Computed values

crystal	case	method	remark	result
perovskite RbNbO3	stress-free, space group Amm2, pseudocubic axes a ≤ b ≤ c	PBEsol	the same calculation in r2SCAN+rVV10 missed its lab check; the perovskite cell is probably only metastable; the soft mode is very sensitive to the pseudopotentials; the cell is polar, so this may be a frozen ferroelectric's response; one mode may be slightly unstable	soft-mode frequency along a 41 cm-1; soft-mode frequency along b 302 cm-1; soft-mode frequency along c 302 cm-1; soft-mode share of the ionic permittivity along a 0.99; soft-mode share of the ionic permittivity along b 0.40; soft-mode share of the ionic permittivity along c 0.40
perovskite BaTiO3 supercell of 8 formula units with 2 Ti replaced by Y and 1 O removed	most favorable arrangement found, cell and ions relaxed, space group P1, referred to pseudo-cubic axes a ≤ b ≤ c	LDA	the same calculation in r2SCAN+rVV10 missed its lab check	soft-mode frequency along a 291 cm-1; soft-mode frequency along b 153 cm-1; soft-mode share of the ionic permittivity along a 0.09
In/F co-substituted anatase TiO2 with 1 In on the Ti sublattice and 1 F on the O sublattice per 16 f.u.	lowest-energy config. found, stress = 0, s.g. Pmm2, ideal-anatase axes a ≤ b	r²SCAN+rVV10	this method missed its lab check; the cell is polar, so this may be a frozen ferroelectric's response	soft-mode frequency along a 247 cm-1; soft-mode frequency along b 48 cm-1; soft-mode frequency along c 294 cm-1; soft-mode share of the ionic permittivity along a 0.61; soft-mode share of the ionic permittivity along b 0.29; soft-mode share of the ionic permittivity along c 0.11
a (001) superlattice of anatase TiO2 and HfO2	2 and 1 cation planes in turn, stress-free, space group C2/c, the ideal anatase cell's axes a ≤ b	PBEsol	the same calculation in r2SCAN+rVV10 missed its lab check	soft-mode frequency along a 213 cm-1; soft-mode frequency along b 213 cm-1; soft-mode frequency along c 135 cm-1; soft-mode share of the ionic permittivity along a 0.19; soft-mode share of the ionic permittivity along b 0.19; soft-mode share of the ionic permittivity along c 0.12